Computed values

According to HSE06@PBE, BeZnSe2 [R3m] (+1.5% biaxial strain in (0001), no Poisson relaxation) has a calculated smallest direct gap of 3.290 eV.
At the DFT-r2SCAN level, ScAuSn [P63/mmc] shows a calculated band gap of 0.0 eV.